orthorhombic ZrTiN₂Cl₂ (Pmm2, No. 25)
functional: DFT (LDA)
volume: 17.2 Å³ per atom

alpha-NaCoO₂, [11̄00] axis strained uniaxially by +0.8%
functional: DFT-r2SCAN
mean ε_trans: -0.186 %